1. PbS [Pnma], holes: r²SCAN + SOC (remark: The undoped crystal's own electrons and holes change the coefficient by 10 μV/K or more up to 10¹⁸ per cm³ at 900 K, and the second set's often at heavier doping and lower temperature too. Those values hang on the gap, and on giving electrons and holes the same relaxation time. r2SCAN usually makes a gap too narrow. HSE06 gives these bands a gap of 1.31 eV) (S²σ/τ)_max at T = 300 K 14 ×10¹⁰ W/(m K² s), (S²σ/τ)_max at T = 600 K 43 ×10¹⁰ W/(m K² s), (S²σ/τ)_max at T = 900 K 78 ×10¹⁰ W/(m K² s)
2. quartz-type BAsO4 [P3121], holes: r²SCAN + SOC (remark: The holes are so heavy that they may hop rather than move in bands, which the calculation assumes) (S²σ/τ)_max at T = 300 K 21 ×10¹⁰ W/(m K² s), (S²σ/τ)_max at T = 600 K 20 ×10¹⁰ W/(m K² s), (S²σ/τ)_max at T = 900 K 19 ×10¹⁰ W/(m K² s)